Calculated properties

## Cr1 Mo2 O12 W1 in No. 75
r2SCAN results
remark: doubtful: it includes the strain energy of another functional's geometry
energy of mixing from WMoO6 and CrMoO6 in the P4cc structure: 23.88 meV/atom